{"formula": "clean wurtzite ZnO(10-10)", "case": "C atom (in C2H6Al; bonded to 3 H and Al) of the adsorbed product of the step AlMe3 → AlMe2* + Me*, adsorbed at a surface density of 0.75 × 10¹⁴ per cm²", "xc": "r2SCAN ΔSCF on r2SCAN+rVV10 geometries", "remark": "its lab check passed, but had no case like this; the product may have lower forms", "BE(C 1s) relative to E_vac of the surface prior to adsorption (single-line experimental calibration) [eV]": 288.65}
{"formula": "NH2/NH-terminated β-Si3N4(0001) with 6.0 NH2 nm⁻² and 6.0 NH nm⁻²", "case": "C atom (in C5CrO5; bonded to O and Cr; one of 5 alike) of the adsorbed product of the step Cr(CO)6 → Cr(CO)5* + CO, adsorbed at a surface density of 0.67 × 10¹⁴ per cm²", "xc": "r2SCAN ΔSCF on r2SCAN+rVV10 geometries", "remark": "its lab check passed, but had no case like this; the product may have lower forms; less sure, as electrons probably drifted into a level that the hole pulls down", "BE(C 1s) relative to E_vac of the surface prior to adsorption (single-line experimental calibration) [eV]": 290.85}
{"formula": "hydroxylated monoclinic HfO2(-111), with 2.3 terminal OH and 2.3 bridging OH per nm²", "case": "C atom (bonded to O and Cr, and to O of the surface) of intact adsorbed Cr(CO)6, coverage 0.76 per nm²", "xc": "r2SCAN ΔSCF on r2SCAN+rVV10 geometries", "remark": "its lab check passed, but had no case like this; a bond of the surface opens; less sure, as electrons probably drifted into a level that the hole pulls down", "BE(C 1s) relative to E_vac of the surface prior to adsorption (single-line experimental calibration) [eV]": 292.35}
{"formula": "bare Rh(111)", "case": "C atom (bonded to 3 H and Si; one of 3 alike) of intact adsorbed SiMe3(OH), coverage 1.01 per nm²", "xc": "PBEsol ΔSCF on r2SCAN+rVV10 geometries", "remark": "its lab check passed, but had no case like this", "C 1s core-level binding energy (CLBE, Fermi-level reference, aligned to one measured peak) [eV]": 283.81}